Computed values

Te-Ge-Se glass (20 at.% Ge and 14.4 at.% Se, balance Te) was studied in r2SCAN+D3 (remark: a learned potential made the glass), where its energy of formation (E_form) equals 0.0241 eV per atom.

amorphous As60Te40 was studied in r2SCAN+D3 (remark: a learned potential made the glass), where its energy of formation (E_form) equals 0.115 eV per atom.

S-As-Sb glass (33 at.% As and 21 at.% Sb, balance S) was studied in r2SCAN+D3 (remark: a learned potential made the glass), where its energy of formation (E_form) equals -0.0767 eV per atom.

Se-Ge-Te-Ga glass (18 at.% Ge, 16.6 at.% Te and 13 at.% Ga, balance Se) was studied in r2SCAN+D3 (remark: a learned potential made the glass), where its energy of formation (E_form) equals -0.245 eV per atom.